First-principles data

Formula, Symmetry, Case, Functional, Remark, Result
wurtzite ZnO, P63mc, "Na on Zn's site next to S on O's site, charge +3, C1 but nearly Cs symmetry, local vibrational mode: the 5th highest of 6 found about its light atoms, in a phonon gap", r2SCAN meta-GGA, "its lab check passed, but had no case like this; further local modes may be missing", harmonic vibrational frequency 313 cm⁻¹; vibrational frequency in the harmonic approximation with the defect's sulfur-32 replaced by sulfur-34 312 cm⁻¹
beta-Ga₂O₃, C2/m, "Gaᵢ-In_Ga, lowest-energy configuration for each charge state", HSE06 hybrid DFT, not checked against measurements, "ΔEf (q = +1, EF = E_VBM) at a hydrostatic volume change ΔV/V0 = -1.5% 496 meV; ΔEf (q = +1, EF = E_VBM) at a hydrostatic volume change ΔV/V0 = +1.5% -496 meV; E_form(ε_biax = -2%) − E_form(ε_biax = 0), (001) plane, q = +1, EF = EV 738 meV; E_form(ε_biax = +2%) − E_form(ε_biax = 0), (001) plane, q = +1, EF = EV -710 meV; ΔE^f (q = +1, EF = Ev, σ ∥ [100], ε = -1%) 125 meV; ΔE^f (q = +1, EF = Ev, σ ∥ [100], ε = +1%) -125 meV"
"MeOH adsorbed on GaN(0001), with three F for every four top Ga atoms", -, molecularly adsorbed at 0.95 per nm², r2SCAN+rVV10, the slab has an unscreened polarization field; a bond of the surface opens, "adsorbate charge state from Bader charge analysis (net charge, electron gain negative) 0.12 e; shift in the local vacuum level above the surface upon adsorption -0.26 eV"
Si₃Ge (P-4m2) doped with carbon to 1.9×10²⁰ cm⁻³ (0.521% of the silicon sites), -, "ordered alloy, neutral dopant array, 4 Si nearest neighbours, unrelaxed cell (undoped r2SCAN lattice), site symmetry -42m, SOC off", LAK on r2SCAN geometries, "not checked against measurements; another form is close in energy, and other methods may prefer it", "calculated bandgap from the top of the filled bands to the bottom of the empty bands in the doped cell, on the sampled k-mesh 0.922 eV"